Computed values

Formula	Space group	Case	Method	Result
CoRhMo2	Pmmm, orthorhombic	ε = +3.6% along [001], all other strain components zero	PBEsol	density of states within about 0.2 eV of the Fermi level 0.686 states/eV per atom; mean Fermi velocity 4.385 10⁵ m/s; energy relative to the unstrained cell 27.36 meV/atom; uniaxial stress, positive in tension 17.00 GPa
GaCu2Mg	P4/mmm, tetragonal	shear strain of +1.2% between the [100] and [001] directions	r²SCAN	density of states within about 0.2 eV of the Fermi level 0.256 states/eV per atom; mean Fermi velocity 11.13 10⁵ m/s; energy relative to the unstrained cell 0.407 meV/atom; shear stress 0.771 GPa
CuScMg	P-62m, hexagonal	-	HSE06	density of states within about 0.2 eV of the Fermi level 0.679 states/eV per atom
Nb2CN	P63/mmc, hexagonal	-	rSCAN	density of states within about 0.2 eV of the Fermi level 0.357 states/eV per atom
Ti4AlAsN2	P-6m2	-	PBEsol	density of states within about 0.2 eV of the Fermi level 0.461 states/eV per atom; shear modulus (Hill average) 111.7 GPa; Young's modulus (Hill average) 275.5 GPa; elastic constant C11 287.6 GPa; elastic constant C12 99.53 GPa; elastic constant C13 115.2 GPa
Sc4Ru3In	P4/mmm	-	HSE06	density of states within about 0.2 eV of the Fermi level 0.437 states/eV per atom
GaHf4C2Se	P-6m2, hexagonal	-	r²SCAN	density of states within about 0.2 eV of the Fermi level 0.196 states/eV per atom
Ga2CuMg6	P-62m, hexagonal	-	HSE06	density of states within about 0.2 eV of the Fermi level 0.319 states/eV per atom